When HfCl4 adsorbed on dried amorphous SiO2 with 1.4 × 10¹⁴ free OH/cm² and strained, exposed surface Si (cell footprint 1.45 nm²) is calculated with transition-state theory on optB88-vdW//r2SCAN+rVV10 (remark: not checked against measurements; one patch of a glass that a learned potential made; the slab has a lower form), the Arrhenius activation energy of molecular desorption (250 °C) is 1.14 eV, the log10 of the rate constant of molecular desorption in s⁻¹ (150 °C) is 3.5, the log10 of the rate constant of molecular desorption in s⁻¹ (250 °C) is 6.2, the log10 of the rate constant of molecular desorption in s⁻¹ (350 °C) is 7.9 and the log10 of the rate constant of molecular desorption in s⁻¹ (450 °C) is 9.1.

We ran transition-state theory on HSE06-D3(BJ)//r2SCAN+rVV10 on the reaction [C2H4S2]H* + HfCl4 → [C2H4S2]HfCl3* + HCl at a full inhibitor layer of 1,2-ethanedithiol (bound by ethanedithiol + OH* → C2H5S2* + H2O; 3.3 per nm²), less one molecule per cell, on amorphous HfO2 with 6.7 OH per nm² (1.19 nm² cell, gas at 10 Pa) (remark: not checked against measurements; one patch of a glass that a learned potential made; with estimated vibrations) and found that its log10 of the rate constant of the reaction from the adsorbed state in s⁻¹ (250 °C) is 1.2.

When the reaction [C4H7O2]* + Mo(CO)6 → [C4H7O2]Mo(CO)5* + CO at a full inhibitor layer of butanoic acid (bound by nPrCOOH → C4H7O2* + ½ H2; 5.6 per nm²), less one molecule per cell, on clean (100)-oriented TiN surface (cell footprint 1.78 nm²) is calculated with optB88-vdW//r2SCAN+rVV10 (remark: not checked against measurements; other bonds change too), the reaction energy (from the separated reactants to the adsorbed products) is 0.86 eV.

We ran transition-state theory on rev-vdW-DF2//r2SCAN+rVV10 on the reaction [C4H9S]* + Hf(OtBu)4 → OtBu* + [C4H9S]Hf(OtBu)3 (Hf(OtBu)4 = tetrakis(tert-butoxo)hafnium) at a full inhibitor layer of butanethiol (bound by BuSH → C4H9S* + ½ H2; 6.1 per nm²) on pristine W(110) (surface cell area 1.48 nm², p = 10 Pa) (remark: not checked against measurements; a surface atom is drawn up, over an unknown barrier; an inhibitor lifts off the surface, over an unknown barrier; from a constrained structure, not a true saddle; the final products' energy is unknown; with estimated vibrations) and found that its log10 of the net rate per site in s⁻¹, ignoring competing reactions (150 °C) is -110.7, its log10 of the net rate per site in s⁻¹, ignoring competing reactions (250 °C) is -91.0 and its log10 of the net rate per site in s⁻¹, ignoring competing reactions (350 °C) is -77.5.

When the reaction HfCp(NMe2)3 → Hf(C5H5)(NMe2)2* + NMe2* (HfCp(NMe2)3 = (cyclopentadienyl)tris(dimethylamido)hafnium) at a full inhibitor layer of thiophene (bound by thiophene → C4H3S* + ½ H2; 4.7 per nm²), less one molecule per cell, on pristine Cu(111) (surface cell area 1.48 nm², p = 10 Pa) is calculated with transition-state theory on optB88-vdW//r2SCAN+rVV10 (remark: not checked against measurements; a surface atom is drawn up, over an unknown barrier; an unconfirmed saddle; the inhibitors move aside, over an unknown barrier; the product can fall back, so it assumes a further step that takes 1 s; with estimated vibrations), the log10 of the net rate per site in s⁻¹, ignoring competing reactions (150 °C) is -27.2, the log10 of the net rate per site in s⁻¹, ignoring competing reactions (250 °C) is -25.3 and the log10 of the net rate per site in s⁻¹, ignoring competing reactions (350 °C) is -23.9.

We ran transition-state theory on optB88-vdW//r2SCAN+rVV10 on the reaction C8H18O3P* + H* → C8H18 + HO3P* at a full inhibitor layer of octylphosphonic acid (bound by OctPO3H2 + NH2* → PC8H18O3* + NH3; 4.3 per nm²) on amorphous Si3N4 with 4.3 NH2 and 4.3 NH per 100 Å² of surface (cell footprint 1.16 nm²) (remark: r2SCAN+rVV10 missed its lab check on layers' densities and losses; its edge-sharing tetrahedra may be unusually reactive; one patch of a glass that a learned potential made; other bonds change too; the slab has a lower form) and found that its log10 of the reverse rate constant in s⁻¹ (250 °C) is 9.8 and its log10 of the rate constant of desorption of the gaseous product in s⁻¹ (250 °C) is 10.7.

We ran optB88-vdW//r2SCAN+rVV10 on the reaction MeSO3H → CH3O3S* + H* (by C-H scission; MeSO3H = methanesulfonic acid) on bare Ru(0001) (1.01 nm² cell) (remark: r2SCAN+rVV10 missed its lab check on barriers; a lower, reacted state exists) and found that its activation barrier (from the adsorbed state) is 0.72 eV.